Computed values

## low-cristobalite SiO2(101) carrying 4.9 single (Q³) SiOH groups per 100 Å², reaction O-H* + AlHMe2 → O-AlMe2* + H2 (first ligand exchange), A_cell = 1.63 nm²
transition-state theory on HSE06-D3(BJ)//r2SCAN+rVV10 with a ωB97M-V cluster correction results
remark: r2SCAN+rVV10 missed its lab check on barriers
log10 of the rate of crossing the barrier in s⁻¹ (from the gas at 1 Torr, per free site, 400 °C): 4.1
log10 of the rate constant of crossing the barrier in s⁻¹ (from the adsorbed state, 100 °C): 3.8
log10 of the rate constant of crossing the barrier in s⁻¹ (from the adsorbed state, 200 °C): 5.7
log10 of the rate constant of crossing the barrier in s⁻¹ (from the adsorbed state, 300 °C): 6.9
log10 of the rate constant of crossing the barrier in s⁻¹ (from the adsorbed state, 400 °C): 7.8

## Br-terminated Si(100)-(2×1), one Br per dimer atom, etch step Br2(g) → Br (near the surface, with no covalent bond to it) + Br (on its neighbour Si), with none of the surface's bonds parted, where Br isn't free, but shares its unpaired electron with Br, 2.9 Å away (the first reaction of Br2 near the Si-Si back bond of (*Si)2(*SiBr)SiBr), 1.18 nm² slab cell
transition-state theory on RPBE//r2SCAN+rVV10 results
remark: r2SCAN+rVV10 missed its lab check on barriers; a higher saddle may lie on the way; a lower path may exist; a spin crossing wasn't calculated; a structure isn't fully relaxed; another bond may react more easily; the saddle may be that of another motion
log10 of the rate of crossing the barrier in s⁻¹ (from the gas at 1 Torr, per free site, 25 °C): -36.0
log10 of the rate of crossing the barrier in s⁻¹ (from the gas at 1 Torr, per free site, 250 °C): -19.4
log10 of the rate of crossing the barrier in s⁻¹ (from the gas at 1 Torr, per free site, 600 °C): -10.3

## bare GaN (11-20) surface, reaction N2H4(g) → N2H3* + H* (dissociative adsorption; N2H3 goes to the Ga atom and H to the N atom) at two bonded surface atoms (bare Ga and bare N), A_cell = 1.14 nm²
transition-state theory on r2SCAN+rVV10 results
remark: this method missed its lab check on barriers
log10 of the rate of crossing the barrier in s⁻¹ (from the gas at 1 Torr, per free site, 700 °C): 4.4
log10 of the rate of crossing the barrier in s⁻¹ (from the gas at 1 Torr, per free site, 900 °C): 4.1
log10 of the rate of crossing the barrier in s⁻¹ (from the gas at 1 Torr, per free site, 1100 °C): 3.8
log10 of the rate constant of crossing the barrier in s⁻¹ (from the adsorbed state, 700 °C): 6.0
log10 of the rate constant of crossing the barrier in s⁻¹ (from the adsorbed state, 900 °C): 7.5
log10 of the rate constant of crossing the barrier in s⁻¹ (from the adsorbed state, 1100 °C): 8.5

## 2×1 reconstruction of the clean Si(001) surface, reaction SiH4(g) → SiH3* + H* (dissociative adsorption; SiH3 goes to the Ge atom and H to the Si atom) at the two atoms of one dimer (bare Si and bare Ge), in-plane supercell area 2.36 nm²
transition-state theory on HSE06-D3(BJ)//r2SCAN+rVV10 results
remark: r2SCAN+rVV10 missed its lab check on barriers
log10 of the rate of crossing the barrier in s⁻¹ (from the gas at 1 Torr, per free site, 400 °C): 3.6
log10 of the rate of crossing the barrier in s⁻¹ (from the gas at 1 Torr, per free site, 600 °C): 3.5
log10 of the rate of crossing the barrier in s⁻¹ (from the gas at 1 Torr, per free site, 800 °C): 3.5
log10 of the rate of crossing the barrier in s⁻¹ (from the gas at 1 Torr, per free site, 1000 °C): 3.5
log10 of the rate constant of crossing the barrier in s⁻¹ (from the adsorbed state, 400 °C): 9.1
log10 of the rate constant of crossing the barrier in s⁻¹ (from the adsorbed state, 600 °C): 9.9

## β-Si3N4(0001) with 6.0 F and 6.0 NH per nm², etch step (*N)SiF3 + CHF3(g) → *N(CHF2) + SiF4(g) (CHF3 breaking the last Si-N back bond; once the site has reacted with 2 HF), 1.50 nm² cell
transition-state theory on r2SCAN+rVV10 results
remark: this method missed its lab check on barriers; a lower path may exist
log10 of the rate of crossing the barrier in s⁻¹ (from the gas at 1 Torr, per free site, 25 °C): -47.6
log10 of the rate of crossing the barrier in s⁻¹ (from the gas at 1 Torr, per free site, 250 °C): -26.9
log10 of the rate of crossing the barrier in s⁻¹ (from the gas at 1 Torr, per free site, 600 °C): -15.6
log10 of the rate constant of crossing the barrier in s⁻¹ (from the adsorbed state, 25 °C): -42.9
log10 of the rate constant of crossing the barrier in s⁻¹ (from the adsorbed state, 250 °C): -19.8
log10 of the rate constant of crossing the barrier in s⁻¹ (from the adsorbed state, 600 °C): -7.5

## clean Pd(111) surface, etch step CF4(g) → CF3 (on 1 Pd) + F (on 3 Pd) (CF4 breaking its C-F bond), 1.05 nm² slab cell
transition-state theory on RPBE//r2SCAN+rVV10 results
remark: not checked against measurements; its electronic state is in doubt
log10 of the rate of crossing the barrier in s⁻¹ (from the gas at 1 Torr, per free site, 25 °C): -40.8
log10 of the rate of crossing the barrier in s⁻¹ (from the gas at 1 Torr, per free site, 250 °C): -21.3
log10 of the rate of crossing the barrier in s⁻¹ (from the gas at 1 Torr, per free site, 600 °C): -10.6

## aminated monoclinic HfO2(001) with bridging NH2 and OH densities of 3.8 and 3.8 nm⁻², etch step *Hf + *OH + HF(g) → *Hf-F + H2O(g) (HF turning OH into H2O), 1.06 nm² slab cell
transition-state theory on ωB97M-V//r2SCAN+rVV10 results
remark: not checked against measurements; the products lie above the transition state; the surface is metastable, as it has a lower form
log10 of the rate of crossing the barrier in s⁻¹ (from the gas at 1 Torr, per free site, 250 °C): 4.6
log10 of the rate of crossing the barrier in s⁻¹ (from the gas at 1 Torr, per free site, 600 °C): 3.5
log10 of the rate constant of crossing the barrier in s⁻¹ (from the adsorbed state, 25 °C): 10.8
log10 of the rate constant of crossing the barrier in s⁻¹ (from the adsorbed state, 250 °C): 11.2
log10 of the rate constant of crossing the barrier in s⁻¹ (from the adsorbed state, 600 °C): 11.4

## bare Co(0001), etch step CH3F(g) → CH3 (on 3 Co) + F (on 3 Co) (CH3F breaking its C-F bond), 0.84 nm² cell
transition-state theory on r2SCAN+rVV10 results
remark: not checked against measurements
log10 of the rate of crossing the barrier in s⁻¹ (from the gas at 1 Torr, per free site, 25 °C): -7.1
log10 of the rate of crossing the barrier in s⁻¹ (from the gas at 1 Torr, per free site, 250 °C): -2.4
log10 of the rate of crossing the barrier in s⁻¹ (from the gas at 1 Torr, per free site, 600 °C): 0.5
log10 of the rate constant of crossing the barrier in s⁻¹ (from the adsorbed state, 25 °C): -2.1
log10 of the rate constant of crossing the barrier in s⁻¹ (from the adsorbed state, 250 °C): 4.5
log10 of the rate constant of crossing the barrier in s⁻¹ (from the adsorbed state, 600 °C): 8.1

## otherwise hydrogen-terminated Ge(001) 2x1 surface, reaction SbH3(g) → SbH2* + H* (dissociative adsorption) at the two atoms of one dimer (bare Ge and bare Ge), in-plane supercell area 2.56 nm²
transition-state theory on HSE06-D3(BJ)//r2SCAN+rVV10 results
remark: r2SCAN+rVV10 missed its lab check on barriers
log10 of the rate of crossing the barrier in s⁻¹ (from the gas at 1 Torr, per free site, 300 °C): 4.6
log10 of the rate of crossing the barrier in s⁻¹ (from the gas at 1 Torr, per free site, 400 °C): 4.2
log10 of the rate of crossing the barrier in s⁻¹ (from the gas at 1 Torr, per free site, 500 °C): 3.9
log10 of the rate constant of crossing the barrier in s⁻¹ (from the adsorbed state, 300 °C): 7.1
log10 of the rate constant of crossing the barrier in s⁻¹ (from the adsorbed state, 400 °C): 7.8
log10 of the rate constant of crossing the barrier in s⁻¹ (from the adsorbed state, 500 °C): 8.4